## Fe₁₄CoNi (space group Cmmm, no. 65)
PBE results
magnetic moment per atom: 2.3 μB/atom

## W
PBEsol results
bulk modulus B0: 326 GPa
experiment: bulk modulus 308 GPa (bcc)